First-principles data

We ran r²SCAN on ZnNbF$_{6}$ (C2/m, #12) and found that its volume magnetization μ$_{0M}$ is 0.10 T.
When ZrTiZnIn (P4mm, #99) is calculated with r²SCAN, the volume magnetization μ$_{0M}$ is 0.19 T and the spin polarisation P(E$_{F}$) is -28 %.
We ran r²SCAN on Ca6In2NF (Fm-3m) and found that its volume magnetization μ$_{0M}$ is 0.029 T and its spin polarisation P(E$_{F}$) is 16 %.
When Ti$_{2}$Ni$_{9}$Ga (P4/mmm, #123) is calculated with r²SCAN, the volume magnetization μ$_{0M}$ is 0.046 T and the spin polarisation P(E$_{F}$) is -70 %.
We ran r²SCAN+rVV10 on Ba$_{2}$NiPdSb$_{2}$ (P-6m2, #187) and found that its volume magnetization μ$_{0M}$ is 0.036 T and its spin polarisation P(E$_{F}$) is -48 %.
When Ni$_{3}$PdO$_{6}$ (R3, #146) is calculated with r²SCAN+U, the volume magnetization μ$_{0M}$ is 0.48 T.
When FeCo$_{3}$ (Imma, #74) is calculated with r²SCAN, the volume magnetization μ$_{0M}$ is 2.23 T and the spin polarisation P(E$_{F}$) is -59 %.
When La$_{11}$Zn$_{4}$Al$_{9}$ (Cmmm, #65) is calculated with r²SCAN, the volume magnetization μ$_{0M}$ is 0.020 T and the spin polarisation P(E$_{F}$) is 6 %.